compound	symmetry	method	calculated band gap [eV]
YMgNO	Pmc2_1, #26	hybrid DFT (HSE06)	2.61